DFT results

formula & symmetry & system & method & remark & (2+/+) defect level above the top of the valence band [eV] & (2+/+) defect level below the bottom of the conduction band [eV] & (+/0) defect level above the top of the valence band [eV] & (+/0) defect level below the bottom of the conduction band [eV] & (0/−) defect level above the top of the valence band [eV] & (0/−) defect level below the bottom of the conduction band [eV] \\
\hline
MgZnSe2 & P3m1 & Zn on Se's site, site 1a at 0 0 0.62 & DD-RSH-CAM & further charges may be stable & 2.20 & 1.39 & 2.59 & 1.00 & 3.07 & 0.52 \\